Computed values

With PBEsol+SOC, we obtain for the UPS (100) surface (P4/nmm) (t$_{film}$ = 7.4 Å) a γ$_{surf}$ of 1.4 J/m2.
With DFT-r2SCAN, we obtain for the (110) surface of KBaSb (F-43m) (17.3 Å film) a γ$_{surf}$ of 0.4 J/m2.
Calculations on Mo4S5Se2Te (Pm) with rVV10 (remark: without LO-TO splitting) yield a highest-frequency Γ mode without LO–TO splitting of 416 cm⁻¹.
Calculations on Ba$_{3}$SiO$_{5}$ (tribarium silicate) (I4/mcm) with DFT (LDA) yield a calculated largest gap near E$_{F}$ of 3.396 eV and a calculated ε(lowest unoccupied) − ε(highest occupied) of 3.396 eV.
With DFT-PBEsol, we obtain for a neutral La-site vacancy (V$_{\mathrm{La}}$) (next to 2 C, 1 N and 3 O) in La$_{6}$CN$_{2}$O$_{3}$ (C2/m) (supercell of 36 atoms) a density of states N(E) averaged over approximately E$_{F}$ ± 0.4 eV of 0.261 states/eV per atom.
With MACE-MPA-0 (machine-learned potential), we obtain for Bi$_{6}$Sn$_{3}$SbAs$_{2}$ (C2/m) (remark: doubtful: the cell and its end members may not have kept one structure) a SnBi$_{2}$Sb–SnBi$_{2}$As mixing energy (R-3m endmembers as reference) of 4.341 meV/atom.
Calculations on Mo$_{4}$Al$_{3}$TaNb$_{8}$ (Pm-3m) with DFT-r2SCAN yield an average volume per atom of 17 A^3/atom.
Calculations on V$_{2}$AgCuO$_{6}$ (Immm) with PET-MAD-S 1.6 (machine-learned potential) (remark: doubtful: the cell and its end members may not have kept one structure) yield a CuVO$_{3}$–AgVO$_{3}$ mixing energy (Im-3 endmembers as reference) of -14.97 meV/atom.